Calculated properties

- Mn2FeGe [F-43m]: hybrid DFT (HSE06) calculated E_gap 0.00 eV
- FrAgCu2Se2 [C2/m], biaxial ε_∥ = +2%, (010) plane: TM calculated smallest direct gap 1.441 eV
- BeCdZn2Se4 [R3m]: PBEsol+U electron effective mass m* 0.13 m_e
- Ta2NbV3Mn6 [Cmmm], +3% (010) biaxial strain, out-of-plane dimension fixed: DFT-PBEsol frequency of the lowest Γ-point optical mode (negative values denote imaginary frequencies) 103.1 cm⁻¹
- Cd4HgS5 [I-4m2]: DFT-PBEsol C13 54.80 GPa, C33 73.23 GPa, C44 25.78 GPa, ν_VRH 0.371, longitudinal sound speed in the polycrystalline material 3.942 km s⁻¹, v_t (polycrystal) 1.786 km s⁻¹
- Au2Pd2SnSb [R3m]: PET-OMAD-S (machine-learned potential) (remark: without LO-TO splitting) highest-frequency Γ mode without LO–TO splitting 171 cm⁻¹
- InGa4P2As3 [R3m]: DFT-PBEsol C13 35.38 GPa, C33 145.9 GPa, C44 36.68 GPa, ν_VRH 0.254, empirically estimated Vickers hardness 6.296 GPa, longitudinal sound speed in the polycrystalline material 5.039 km s⁻¹
- Pb3CdSnTe5 [R3m]: hybrid DFT (HSE06) calculated smallest direct gap 0.876 eV
- nickel monoboride [I4_1/amd]: hybrid DFT (HSE06) electronic density of states near the Fermi level (within about 0.2 eV) 0.385 states/eV per atom
- ZnCd3S4 [Pm-3m]: hybrid DFT (HSE06) (remark: doubtful: the cell and its end members may not have kept one structure) mixing enthalpy with respect to Fm-3m CdS and Fm-3m ZnS 36.48 meV atom⁻¹
- titanium(III) nitride [P-6m2]: hybrid DFT (HSE06) total magnetic moment per atom 0.47 μ_B/atom
- LiZnPSe4 [I-4]: DFT (r2SCAN) V/N 24.9 A^3/atom
- AgAuNi10 [C2/m]: DFT (r2SCAN) electronic density of states near the Fermi level (within about 0.4 eV) 1.048 states/eV per atom, spin polarization ratio near the Fermi energy -71.62 %, largest atomic spin magnetic moment 0.797 μB
- Pd3TeSe5 [R3]: rev-vdW-DF2 (remark: doubtful: it includes the strain energy of another functional's geometry) formation energy from the elements -0.30 eV atom⁻¹
- CaLuNO [Pmma]: DFT-PBEsol hole effective mass (harmonic mean over directions) 0.481 m_e, Voigt–Reuss–Hill shear modulus 46.48 GPa, Hill-averaged Young's modulus 122.6 GPa, ν_VRH 0.318, longitudinal sound speed in the polycrystalline material 5.197 km s⁻¹
- YScIn2N4 [R-3m]: DFT (r2SCAN) (remark: doubtful) electron effective mass m* 0.22 m_e
- CdHfN2 [R-3m], biaxial ε_∥ = +0.8%, (0001) plane: DFT (r2SCAN) strain perpendicular to the (0001) plane -0.532 %
- Ti4RhPd [P4/mmm]: hybrid DFT (HSE06) (remark: without LO-TO splitting) highest-frequency Γ mode without LO–TO splitting 341 cm⁻¹
- CdZn3Se3Te [Pmm2], -1.2% strain applied along the [010] axis: HISS+SOC V/N 25.4 A^3/atom
- wurtzite BeTe [P63mc], +1.2% biaxial strain in the (0001) plane: SCAN+rVV10 V/N 22.8 A^3/atom
- B3P2Sb [P3m1], biaxial ε_∥ = -1%, (0001) plane: DFT (r2SCAN) a 3.349 Å, c-axis length 8.339 Å, ρ_calc 4.431 g/cm3, mean nearest-neighbour (NN) spacing 1.988 Å, minimum first-shell distance around P 1.915 Å, first-shell P bond distance (max.) 2.035 Å
- MgHg2ZnTe4 [P3m1]: r²SCAN+SOC formation energy from the elements -0.49 eV atom⁻¹
- HgMg5S3Se3 [P3m1]: DFT (r2SCAN) frequency of the lowest Γ-point optical mode (negative values denote imaginary frequencies) 23.16 cm⁻¹, ε_∞ (isotropic average) 4.639, n_∞ (orientational average) 2.154
- AgPt [P4/nmm], in the RuPt lattice: DFT (r2SCAN) mean nearest-neighbour (NN) spacing 2.712 Å, average distance from the Ag site to its 12 nearest neighbors 2.735 Å